Mg2SnSiN4 (I-4) was studied in MACE-MPA-0 (machine-learned potential), where its lowest optical-branch frequency at the BZ center (negative for an imaginary mode) equals 201.8 cm⁻¹. Within PBE+D3(BJ), the lead tin iodide PbSnI6 (R3, No. 146) is found to have a lowest optical-branch frequency at the BZ center (negative for an imaginary mode) of 28.95 cm⁻¹. Within LDA, NiClI (R3m, No. 160) is found to have a lowest optical-branch frequency at the BZ center (negative for an imaginary mode) of 114.0 cm⁻¹. the Co-Ni-Al compound CoNiAl2 (P2_1, No. 4) was studied in MEAM (force field), where its lowest optical-branch frequency at the BZ center (negative for an imaginary mode) equals 129.4 cm⁻¹. PtNiGeSi (P4mm) was studied in PBE, where its lowest optical-branch frequency at the BZ center (negative for an imaginary mode) equals 78.46 cm⁻¹. Within PET-OMAD-S (machine-learned potential), the strontium hafnium zirconium nitride Sr2HfZrN4 (C2/m, No. 12) is found to have a lowest optical-branch frequency at the BZ center (negative for an imaginary mode) of 84.08 cm⁻¹. TiTa2NbC4 (R3m) was studied in PBE, where its lowest optical-branch frequency at the BZ center (negative for an imaginary mode) equals 97.63 cm⁻¹. Within PBE, the Ru-Pt compound RuPt4 (I4/mmm, No. 139) is found to have a lowest optical-branch frequency at the BZ center (negative for an imaginary mode) of 62.04 cm⁻¹. Within PET-OMat-S (machine-learned potential), Cd2Zn3S4Te (R3m, No. 160) is found to have a lowest optical-branch frequency at the BZ center (negative for an imaginary mode) of 27.03 cm⁻¹. CdHgSeTe (P3m1, No. 156) was studied in Stillinger-Weber (force field), where its lowest optical-branch frequency at the BZ center (negative for an imaginary mode) equals 52.10 cm⁻¹. Within PBE, the lead tin telluride PbSnTe3 (R3m, No. 160) is found to have a lowest optical-branch frequency at the BZ center (negative for an imaginary mode) of 31.18 cm⁻¹. Within PBE, NbSiC2 (R3m) is found to have a lowest optical-branch frequency at the BZ center (negative for an imaginary mode) of 141.8 cm⁻¹. the Ti-Ag-Cu compound Ti2AgCu (P4mm, No. 99) was studied in PBEsol, where its lowest optical-branch frequency at the BZ center (negative for an imaginary mode) equals 154.0 cm⁻¹. SnSi2Ge3 (P3m1) was studied in PBEsol, where its lowest optical-branch frequency at the BZ center (negative for an imaginary mode) equals 48.55 cm⁻¹. Within rigid-ion Morse (force field), the strontium calcium oxide Sr3Ca2O5 (C2/m, No. 12) is found to have a lowest optical-branch frequency at the BZ center (negative for an imaginary mode) of 103.0 cm⁻¹. Within PET-MAD-S 1.6 (machine-learned potential), the Ag-Al compound AgAl6 (R-3, No. 148) is found to have a lowest optical-branch frequency at the BZ center (negative for an imaginary mode) of 126.2 cm⁻¹. HfSiC2 (P3m1, No. 156) was studied in MACE-MPA-0+D3(BJ) (machine-learned potential), where its lowest optical-branch frequency at the BZ center (negative for an imaginary mode) equals -26.64 cm⁻¹. Within LDA, SnPtS2Se2 (P2/m, No. 10) is found to have a lowest optical-branch frequency at the BZ center (negative for an imaginary mode) of 95.83 cm⁻¹. Hf2CoNi3Si4 (Cm) was studied in PET-OMat-S (machine-learned potential), where its lowest optical-branch frequency at the BZ center (negative for an imaginary mode) equals 86.76 cm⁻¹. Fe3Co2Pt (P4/mmm) was studied in SevenNet-0 (machine-learned potential), where its lowest optical-branch frequency at the BZ center (negative for an imaginary mode) equals 69.14 cm⁻¹. ZnSnO3 (C2/m) was studied in LDA, where its lowest optical-branch frequency at the BZ center (negative for an imaginary mode) equals 73.10 cm⁻¹. the iridium cobalt silicide IrCoSi2 (P2_1, No. 4) was studied in PET-OMat-S (machine-learned potential), where its lowest optical-branch frequency at the BZ center (negative for an imaginary mode) equals 86.37 cm⁻¹. In2Ga2AlP5 (Imm2) was studied in PET-OMat-S (machine-learned potential), where its lowest optical-branch frequency at the BZ center (negative for an imaginary mode) equals 56.88 cm⁻¹. W2MoGeSi5 (Cm, No. 8) was studied in MACE-MPA-0 (machine-learned potential), where its lowest optical-branch frequency at the BZ center (negative for an imaginary mode) equals 134.5 cm⁻¹. Within PET-OMAD-S (machine-learned potential), Cu2ClI (Pmc21) is found to have a lowest optical-branch frequency at the BZ center (negative for an imaginary mode) of 31.89 cm⁻¹. the lanthanum lutetium oxide LaLuO3 (P2_1/m, No. 11) was studied in MACE-MPA-0 (machine-learned potential), where its lowest optical-branch frequency at the BZ center (negative for an imaginary mode) equals 72.77 cm⁻¹. Within PET-OMAD-S (machine-learned potential), In3P2As (Imm2) is found to have a lowest optical-branch frequency at the BZ center (negative for an imaginary mode) of 58.36 cm⁻¹. Within PET-OMat-S (machine-learned potential), the zirconium tungsten ruthenium silicide Zr3WRu2Si3 (Amm2, No. 38) is found to have a lowest optical-branch frequency at the BZ center (negative for an imaginary mode) of 125.9 cm⁻¹. Within PBEsol, β-Sn3N4 (remark: doubtful) is found to have a lowest optical-branch frequency at the BZ center (negative for an imaginary mode) of 33.62 cm⁻¹. Within EAM (force field), Fe2CoCu (Pmmm) is found to have a lowest optical-branch frequency at the BZ center (negative for an imaginary mode) of 92.27 cm⁻¹. Within PET-OMat-S+D3(BJ) (machine-learned potential), SnGeSb4Se8 (Cm) is found to have a lowest optical-branch frequency at the BZ center (negative for an imaginary mode) of 34.63 cm⁻¹. the Ni-Ag compound Ni2Ag3 (C2/m, No. 12) was studied in PET-OMat-S (machine-learned potential), where its lowest optical-branch frequency at the BZ center (negative for an imaginary mode) equals 91.07 cm⁻¹.